Simulation summary

Crystal & Case & Theory & Remark & Result \\
\hline
Σ21 (4-21)[11-2] symmetric tilt grain boundary in CsCl-type NiAl & - & DFT-r2SCAN & not checked against measurements; the cut leaves faces that lie above the crystal's plain ones & work of separation 3.53 J/m² \\
Al-terminated θ-CuAl$_{2}$(110)/Si/Al$_{2}$-terminated θ-CuAl$_{2}$(110) junction with 8.2 Si atoms/nm² & bottom-to-top order, close-packed directions parallel & DFT-PBEsol & the same calculation in r2SCAN missed its lab check; an idealized interface; the parted faces rebuild & work of separation (at the weakest cut) 1.86 J/m² \\
symmetric Σ = 11 [1$\bar{1}$0] tilt boundary on the (113) plane of b.c.c. W & - & DFT-r2SCAN & not checked against measurements & work of separation 5.39 J/m² \\
the Σ89 (13 3 0)[001] symmetric tilt grain boundary in bcc Mo & - & RPBE & not checked against measurements & work of separation 4.06 J/m² \\
Σ13 (111) twist grain boundary in fcc Al & - & RPBE & not checked against measurements & work of separation 1.26 J/m² \\
the Σ67 (972)[-111] symmetric tilt grain boundary in fcc Ir & - & RPBE & not checked against measurements & work of separation 3.52 J/m² \\
the Σ83 (735)[11-2] symmetric tilt grain boundary in fcc Rh & - & DFT-PBEsol & not checked against measurements & work of separation 4.14 J/m² \\
junction of two fcc Cu(111) electrodes with 3 S atoms per nm² between them & listed from the bottom up, close-packed rows parallel, the two leads twinned & DFT-r2SCAN & this method missed its lab check; an idealized interface & work of separation (at the weakest cut) 2.39 J/m² \\